Calculated properties

r²SCAN+rVV10 gives PdLaSb₃ (Pbcm) a C_abs/V of a small sphere in water (400–700 nm) of 17 μm²/μm³ and a C_abs/V of a small sphere in water (700–1350 nm) of 4.6 μm²/μm³. r²SCAN+rVV10 predicts that SnSbSe₂Br (P2₁/m) has a number of 4p electrons per selenium atom in filled states of 4.5, a barycentre of the filled part of the Se 4p band referenced to the valence band edge Ev of -2.74 eV, a number of 4p electrons per bromine atom in filled states of 5.4 and a barycentre of the filled part of the Br 4p band referenced to the valence band edge Ev of -2.72 eV. r²SCAN gives BiPt₂Pd₄ (C2/m) a C_abs/V of a small sphere in water (400–700 nm) of 16 μm²/μm³ and a C_abs/V of a small sphere in water (700–1350 nm) of 3.5 μm²/μm³. r²SCAN+rVV10 predicts that C₁₆H₂₂Br₆F₂N₂Sn (P1̄) has a distance to the convex hull of 133 meV per atom, a cohesive energy of 4.36 eV atom⁻¹, a density ρ of 2.45 g/cc and a SOC-corrected formation energy of -0.313 eV atom⁻¹.